Simulation summary

gaseous CH2FCHF2, name: 1,1,2-trifluoroethane by ωB97M-V//ωB97X-D3(BJ) (remark: the ion is at best metastable) => F 2p character of the excess-electron orbital in the fragmented anion 61 %, C 2p character of the excess-electron orbital in the fragmented anion 30 %, root-mean-square (RMS) radius of the attached electron's orbital in the fragmented anion 1.9 Å